GGA-PBEsol predicts that NiFe2 (Fm-3m) has a net moment of 2.16 μB/atom.
AM05 gives Ni (Fm-3m) a net moment of 0.62 μB/atom. Experimentally, it has a saturation moment per atom of 0.606 μB (extrapolated to 0 K).
GGA-PBEsol predicts that Co2PtNi (Pmmm) has a net moment of 1.18 μB/atom.
DFT-LDA predicts that CoAg2Cu (R3m) (-1% [0001] uniaxial strain) has a net moment of 0.38 μB/atom.
GGA-PBEsol gives NbVCSn (P3m1) (12 GPa) a net moment of 0.12 μB/atom.
GGA-PBE predicts that MnCrGa2 (Fm-3m) has a net moment of 1.07 μB/atom.
GGA-PBEsol gives In2CdMnCl6 (R3) a net moment of 0.50 μB/atom.
PBE+U predicts that LuMn4B3O10 (Cm) has a net moment of 0.00 μB/atom.
GGA-PBE predicts that Mn2Fe2PdNi3 (Pmmm) (+0.75% [010] uniaxial strain) has a net moment of 1.85 μB/atom.
PBE+U gives Ca4Co2O7 (Cmce) a net moment of 0.00 μB/atom.
GGA-PBE predicts that Sm2YCdZn4 (R-3m) has a net moment of 1.50 μB/atom.
GGA-PBE gives Mg13Ni12Al4 (I-43m) a net moment of 0.00 μB/atom.